r²SCAN ΔSCF gives a Ga atom (with a share of the trapped electrons; neighbours O at 1.86, 1.93 and 2.08 Å; nearest metal Ga at 2.42 Å; 3.12 Å from the defect) at an O vacancy holding one H (charge -1; as H on metal; the missing O was bonded to 2 Ga; nearest metals Ga at 1.9 Å, Ga at 2.3 Å, Zn at 2.6 Å, Ga at 2.9 Å and Zn at 3.0 Å) in a-InGaZnO (In:Ga:Zn = 1:4:1) (remark: not checked against measurements; a learned potential made the glass; metals trap two of the electrons, and in HSE06 such forms are almost never as stable as charge +1; without the cell's charged background, about 0.2 eV higher per unit of positive charge) a core-level Ga 2p binding-energy shift (relative to its element's mean in the defect-free film) of -0.16 eV. HSE06 ΔSCF on r²SCAN geometries predicts that a vacant N site complexed with a substitutional Cd impurity at the Ga site in GaN (charge 0, atom: Ga with 3 N at 1.93 to 1.94 Å, 2.0 Å from the defect) (remark: such values missed their lab check, which had only other elements) has a core-level Ga 2p binding-energy shift (relative to the perfect crystal) of 0.39 eV. LAK ΔSCF on r²SCAN geometries predicts that a Ga atom (with a share of the trapped electrons; neighbours O at 1.88, 1.90 and 1.91 Å; nearest metal Ga at 2.38 Å; 2.33 Å from the defect) at interstitial H (charge -1; as a hydroxyl; nearest metals Ga at 2.1 Å, Ga at 2.3 Å, In at 2.4 Å, Zn at 2.7 Å and Zn at 3.2 Å) in a-InGaZnO (In:Ga:Zn = 2:3:1) (remark: not checked against measurements; a learned potential made the glass; the structure isn't a minimum in HSE06; metals trap two of the electrons, and in HSE06 such forms are almost never as stable as charge +1; without the cell's charged background, about 0.2 eV higher per unit of positive charge) has a core-level Ga 2p binding-energy shift (relative to its element's mean in the defect-free film) of -0.88 eV. HSE06 ΔSCF on r²SCAN geometries gives a Ga atom (with a share of the trapped electrons; neighbours O at 1.87, 1.91 and 1.94 Å; nearest metal Ga at 2.47 Å; 1.45 Å from the defect) at an O vacancy (charge 0; the missing O was bonded to 3 Ga; nearest metals Ga at 1.4 Å, Ga at 1.7 Å, Ga at 2.1 Å, Ga at 3.1 Å and Ga at 3.6 Å) in amorphous In-Ga oxide (In:Ga = 1:5) (remark: not checked against measurements; a learned potential made the glass) a core-level Ga 2p binding-energy shift (relative to its element's mean in the defect-free film) of -0.04 eV. PBEsol ΔSCF on HSE06 geometries predicts that a Ga atom (bonded to 3 N at 1.94 to 1.97 Å and 1 S at 2.27 Å; bonded to the added S; 1.5 Å into the Al0.25Ga0.75N from the interface at the N face (000-1) of Al0.25Ga0.75N) at an N dangling bond (backed by three Ga) with S in place of the N (charge 0; 0.5 Å into the Al0.25Ga0.75N from the interface at the N face (000-1) of Al0.25Ga0.75N) in a stack of Al2O3-on-Al0.25Ga0.75N heterostructure with (0001) substrate orientation (remark: atoms' shifts narrowly missed their lab check; one small model of the interface; the glass has partly ordered) has a core-level Ga 2p binding-energy shift (relative to the same atom without the defect) of 0.06 eV, an initial-state part of the Ga 2p shift (relative to the same atom without the defect) of 0.23 eV and a final-state (screening) part of the Ga 2p shift (relative to the same atom without the defect) of -0.17 eV. r²SCAN ΔSCF predicts that a Ga atom (with a share of the trapped electrons; neighbours O at 1.90, 1.95 and 1.96 Å; nearest metal Ga at 2.57 Å; 1.74 Å from the defect) at an O vacancy holding one H (charge -1; as H on metal; the missing O was bonded to 3 Ga; nearest metals Ga at 1.6 Å, Ga at 1.7 Å, Ga at 2.2 Å, Ga at 3.2 Å and Ga at 3.3 Å) in amorphous Ga-Zn-O with Ga:Zn = 5:1 (remark: not checked against measurements; a learned potential made the glass; metals trap two of the electrons; without the cell's charged background, about 0.2 eV higher per unit of positive charge) has a core-level Ga 2p binding-energy shift (relative to its element's mean in the defect-free film) of -0.47 eV. LAK ΔSCF on r²SCAN geometries predicts that the nearest metal to an H on metal at an O vacancy holding one H (charge -1; with two electrons trapped on metals) in amorphous In-Ga oxide (In:Ga = 2:1) (remark: not checked against measurements; a learned potential made the glass; without the cell's charged background, about 0.2 eV higher per unit of positive charge; most sites may ionize in a larger cell; some sites aren't minima in HSE06; some sites include a lasting rearrangement of the glass; most sites are probably less stable than at charge +1) has a core-level Ga 2p binding-energy shift (relative to its element's mean in the defect-free film, mean over 15 sites where that is Ga) of -0.23 eV, a core-level Ga 2p binding-energy shift (relative to its element's mean in the defect-free film, lowest of 15 sites where that is Ga) of -0.61 eV, a core-level Ga 2p binding-energy shift (relative to its element's mean in the defect-free film, highest of 15 sites where that is Ga) of 0.50 eV, a core-level Ga 2p binding-energy shift (relative to its element's mean in the defect-free film, mean over the 5 sites where it's bonded to 3 O and 1 H) of -0.35 eV and a core-level Ga 2p binding-energy shift (relative to its element's mean in the defect-free film, mean over the 8 sites where it's bonded to 4 O and 1 H) of -0.12 eV. HSE06 ΔSCF on r²SCAN geometries gives a metal with a share of the trapped electrons at an O vacancy holding one H (charge -1; with two electrons trapped on metals) in a-InGaZnO (In:Ga:Zn = 1:1:2) (remark: not checked against measurements; a learned potential made the glass; without the cell's charged background, about 0.2 eV higher per unit of positive charge; some sites may ionize in a larger cell; some sites include a lasting rearrangement of the glass; most sites are probably less stable than at charge +1) a core-level Ga 2p binding-energy shift (relative to its element's mean in the defect-free film, mean over 12 sites where that is Ga) of -0.68 eV, a core-level Ga 2p binding-energy shift (relative to its element's mean in the defect-free film, lowest of 12 sites where that is Ga) of -1.22 eV, a core-level Ga 2p binding-energy shift (relative to its element's mean in the defect-free film, highest of 12 sites where that is Ga) of -0.16 eV, a core-level In 3d binding-energy shift (relative to its element's mean in the defect-free film, mean over 23 sites where that is In) of -0.41 eV, a core-level In 3d binding-energy shift (relative to its element's mean in the defect-free film, lowest of 23 sites where that is In) of -0.92 eV and a core-level In 3d binding-energy shift (relative to its element's mean in the defect-free film, highest of 23 sites where that is In) of 0.09 eV.